Calculated properties

Within PET-MAD-S 1.6 (machine-learned potential), HfWO$_5$ (space group I4mm) (remark: without LO-TO splitting) is found to have an ω$_{max}$(Γ) of 1035 cm^-1.
Within GFN1-xTB (tight binding), In5As4Sb (space group R3m) (remark: without LO-TO splitting) is found to have an ω$_{max}$(Γ) of 232 cm^-1.